DFT results

Task: estimate the r²SCAN+rVV10 result for the etch step Cl2(g) → Cl (on its neighbour Si) + Cl (on the site's own Si), with the surface's Si-Si (the named bond) parted (the first reaction of Cl2 near the Si-Si dimer bond of (*Si)2(*SiH)SiH) on (2×1)-reconstructed Si(100) carrying one H on every dimer atom (cell area 1.18 nm²).
Answer: zero-point correction to the activation barrier (from the adsorbed state) -0.01 eV, zero-point correction to the transition-state energy (relative to the separated reactants) 0.00 eV, zero-point correction to the adsorption energy before reaction 0.01 eV and zero-point correction to the reaction energy (from the separated reactants to the product) 0.06 eV

Task: estimate the r²SCAN+rVV10 result for the reaction O-Hf(MeCp)2(OMe)* + H2O → O-Hf(MeCp)2(OH)* + MeOH (co-reactant's ligand exchange; following O-H* + Hf(MeCp)2Me(OMe) → O-Hf(MeCp)2(OMe)* + CH4; the grafted Hf is bonded to one O of the surface) on silanol-terminated SiO2(101) in the α-cristobalite structure, αOH = 4.9 OH/nm² (single silanols only) (surface supercell of 1.63 nm²).
Answer: zero-point correction to the activation barrier (from the adsorbed state) -0.08 eV, zero-point correction to the transition-state energy (relative to the separated reactants) 0.04 eV, zero-point correction to the adsorption energy before reaction 0.12 eV and zero-point correction to the reaction energy (from the separated reactants to the separated products) 0.06 eV

Task: estimate the r²SCAN+rVV10 result for the reaction O-Sn(OMe)3* + H2O → O-Sn(OH)(OMe)2* + MeOH (co-reactant's ligand exchange; following O-H* + Sn(OMe)4 → O-Sn(OMe)3* + MeOH; the grafted Sn is bonded to one O and one OH of the surface) on amorphous InGaZnO4 with 6.9×10¹⁴ OH/cm² (surface supercell of 1.16 nm²) (remark: one patch of a glass that a learned potential made).
Answer: zero-point correction to the activation barrier (from the adsorbed state) -0.04 eV, zero-point correction to the transition-state energy (relative to the separated reactants) 0.08 eV, zero-point correction to the adsorption energy before reaction 0.12 eV and zero-point correction to the reaction energy (from the separated reactants to the separated products) 0.09 eV

Task: estimate the r²SCAN+rVV10 result for the reaction Cl* + H* → HCl(g) (recombinative desorption) at the two atoms of one dimer (Ge-Cl and Sn-H) on otherwise bare Ge(001)-(2×1) (surface supercell of 2.56 nm²).
Answer: zero-point correction to the activation barrier -0.08 eV and zero-point correction to the reaction energy (to the separated products) -0.03 eV

Task: estimate the r²SCAN+rVV10 result for the reaction SiH3CH3(g) → SiH2CH3* + H* (dissociative adsorption) at the two atoms of one dimer (bare Si and bare Si) on clean Si(001)-2×1, with one As atom in the nearest like top site that isn't bonded to the site (2.36 nm² cell).
Answer: zero-point correction to the activation barrier (from the adsorbed state) -0.02 eV, zero-point correction to the transition-state energy (relative to the separated reactants) 0.01 eV, zero-point correction to the adsorption energy before reaction 0.03 eV and zero-point correction to the reaction energy (from the separated reactants to the product) 0.05 eV

Q: What does r²SCAN+rVV10 give for the reaction SiH2(g) → SiH2* (addition to dangling bonds; the Si atom bridges the two sites) at two neighbouring atoms of a step's edge (bare C and bare C) on otherwise H-terminated 4H-SiC(0001) with bilayer steps (surface supercell of 2.62 nm²)?
A: The zero-point correction to the activation barrier (from the adsorbed state) is -0.02 eV.

Q: What does r²SCAN+rVV10 give for the etch step (*Ge)2GeCl2 + HCl(g) → (*Ge)GeCl3 + *GeH (HCl breaking the Ge-Ge back bond; once the site has reacted with 1 HCl) on Ge(111) with one Cl on each top Ge atom (cell area 1.25 nm²) (remark: includes the strain of a crowded layer; other bonds change too; the saddle covers only a later part of the step)?
A: The zero-point correction to the activation barrier (from the adsorbed state) is -0.10 eV and the zero-point correction to the transition-state energy (relative to the separated reactants) is -0.07 eV.

Task: estimate the r²SCAN+rVV10 result for the reaction SiH2Cl* → SiH2* + Cl* (decomposition of an adsorbed fragment; the group's Cl moves to a surface Si atom that is three or more bonds from its site, and its Si atom bonds to a surface Si atom that is two bonds from its site) at the two atoms of one dimer (Ge-SiH2Cl and Ge-Cl) on otherwise bare Si(001)-(2×1) (surface supercell of 2.36 nm²).
Answer: zero-point correction to the activation barrier -0.02 eV

Q: What does r²SCAN+rVV10 give for the reaction Te (adatom) + Si (top layer) → Te (top layer) + Si (adatom) (an adatom's exchange into the top layer) on clean Si(001)-(2×1) surface, εxx = εyy = −3.0% (surface supercell of 2.22 nm²)?
A: The zero-point correction to the activation barrier is -0.04 eV and the zero-point correction to the reaction energy is -0.03 eV.

Q: What does r²SCAN+rVV10 give for the reaction Hf(NMe2)4 → Hf(NMe2)3* + NMe2* (dissociative adsorption) on bare β-Si3N4(0001) (1.50 nm² cell) (remark: the saddle may be that of another motion)?
A: The zero-point correction to the activation barrier (from the adsorbed state) is -0.01 eV and the zero-point correction to the transition-state energy (relative to the separated reactants) is 0.08 eV.

Task: estimate the r²SCAN+rVV10 result for the etch step *Al + *NH2 + HF(g) + H2O(g) → *Al-F + H2O(g) + NH3(g) (HF turning NH2 into NH3, with H2O as the proton's relay) on AlN(10-10) with each topmost Al capped by one NH2 and each topmost N by one H (in-plane cell area of 0.93 nm²).
Answer: zero-point correction to the activation barrier (from an intermediate) 0.02 eV, zero-point correction to the transition-state energy (relative to the separated reactants) 0.27 eV, zero-point correction to the co-adsorption energy of both molecules before reaction 0.17 eV and zero-point correction to the reaction energy (from the separated reactants to the separated products) 0.04 eV

Q: What does r²SCAN+rVV10 give for the reaction O-H* + ZrCl4 → O-ZrCl3* + HCl (first ligand exchange) on hydroxylated wurtzite ZnO(10-10), with 3.0 terminal OH, 3.0 bridging OH and 3.0 H2O per nm² (1.34 nm² cell) (remark: other bonds change too; the saddle may be that of another motion)?
A: The zero-point correction to the activation barrier (from the adsorbed state) is -0.05 eV and the zero-point correction to the transition-state energy (relative to the separated reactants) is -0.04 eV.

Task: estimate the r²SCAN+rVV10 result for the reaction Ru(dmbd)(CO)3 → C9H9O3Ru* + H* (dissociative adsorption; dmbd = 2,3-dimethylbutadiene) on Ru(0001), with a quarter layer of O in hcp hollows (2×2) (1.01 nm² cell).
Answer: zero-point correction to the activation barrier (from the adsorbed state) -0.19 eV, zero-point correction to the transition-state energy (relative to the separated reactants) -0.18 eV, zero-point correction to the adsorption energy before reaction 0.01 eV and zero-point correction to the reaction energy (from the separated reactants to the product) -0.13 eV

Task: estimate the r²SCAN+rVV10 result for the reaction SiH4(g) → SiH3* + H* (dissociative adsorption) at the two atoms of one dimer (bare Si and bare Si) on clean Si(001)-(2×1) with one subsurface Sb atom just below the reaction site (surface supercell of 2.36 nm²) (remark: its electronic state is in doubt).
Answer: zero-point correction to the activation barrier (from the adsorbed state) -0.02 eV and zero-point correction to the transition-state energy (relative to the separated reactants) 0.02 eV

Q: What does r²SCAN+rVV10 give for the reaction O-H* + (O)2Hf(NEtMe)2* → (O)3Hf(NEtMe)* + HNEtMe (later ligand exchange; following O-H* + Hf(NEtMe)4 → O-Hf(NEtMe)3* + HNEtMe and then O-H* + O-Hf(NEtMe)3* → (O)2Hf(NEtMe)2* + HNEtMe; the grafted Hf is bonded to three O of the surface) on hydroxylated (001) surface of monoclinic HfO2, bearing 7.6 bridging OH groups per square nanometre (surface supercell of 1.06 nm²)?
A: The zero-point correction to the activation barrier is -0.12 eV.

Q: What does r²SCAN+rVV10 give for the reaction OH* + H* → H2O(g) (recombinative desorption) at two neighbouring top atoms (Ga-OH and Ga-H) on H-precovered GaN(0001), reaction site excepted (0.75 ML H coverage, 1.05 nm² surface cell)?
A: The zero-point correction to the activation barrier is -0.05 eV and the zero-point correction to the reaction energy (to the separated products) is 0.00 eV.